{"formula": "AlGaSb2", "sg": "P3m1, trigonal", "xc": "PBEsol", "remark": "without LO-TO splitting", "ω_max(Γ) [cm^-1]": 315}